Calculated properties

monoclinic Cd4Hg2S3Te2Se [Cm] | PET-OMAD-S (machine-learned potential) | shear modulus (Hill average): 14.33 GPa | Young's modulus (Hill average): 39.20 GPa | highest zone-centre vibration of the computed cell: 279.2 cm⁻¹ | energy of mixing from Cd4Hg2S3Te3 and Cd4Hg2S3Se3 in the Cm structure: 8.351 meV/atom | Poisson's ratio (Hill average): 0.367 | longitudinal speed of sound in a polycrystal: 3.311 km/s
tetragonal Mg6SnAl [P4/mmm] | PBEsol | shear modulus (Hill average): 22.98 GPa | Young's modulus (Hill average): 59.09 GPa | elastic constant C11: 77.62 GPa | elastic constant C12: 26.79 GPa | elastic constant C13: 31.06 GPa | elastic constant C33: 81.37 GPa
trigonal Hf2ZrSnSe8 [P3m1] | rVV10 | shear modulus (Hill average): 20.99 GPa | Young's modulus (Hill average): 52.54 GPa | elastic constant C11: 106.8 GPa | elastic constant C12: 24.78 GPa | elastic constant C13: 12.50 GPa
rhombohedral NaYSSe [R3m] | PET-OMAD-S+D3(BJ) (machine-learned potential) | shear modulus (Hill average): 30.48 GPa | Young's modulus (Hill average): 75.85 GPa | elastic constant C11: 107.4 GPa | elastic constant C12: 29.48 GPa | elastic constant C13: 29.52 GPa | elastic constant C33: 65.26 GPa
HfSi2S6 [P-31m] | PET-MAD-S 1.6+D3(BJ) (machine-learned potential) | shear modulus (Hill average): 20.18 GPa | Young's modulus (Hill average): 50.42 GPa | highest zone-centre vibration of the computed cell: 483.1 cm⁻¹ | energy of mixing from SiS2 and HfS2 in the P-3m1 structure: 87.30 meV/atom | Poisson's ratio (Hill average): 0.249
ZnAlSbTe [R3m] | PET-OMat-S (machine-learned potential) | shear modulus (Hill average): 25.77 GPa | Young's modulus (Hill average): 65.05 GPa | elastic constant C11: 83.28 GPa | elastic constant C12: 28.80 GPa | elastic constant C13: 23.21 GPa | elastic constant C33: 93.73 GPa
tetragonal AgInGeS4 [I-4] | PBEsol | shear modulus (Hill average): 14.77 GPa | Young's modulus (Hill average): 38.59 GPa | elastic constant C11: 46.62 GPa | elastic constant C12: 19.42 GPa | elastic constant C13: 30.62 GPa | elastic constant C33: 47.62 GPa
cubic Sr6TiO8 [Fm-3m] | PBEsol | shear modulus (Hill average): 61.05 GPa | Young's modulus (Hill average): 151.6 GPa | elastic constant C11: 188.9 GPa | elastic constant C12: 52.06 GPa | elastic constant C44: 56.57 GPa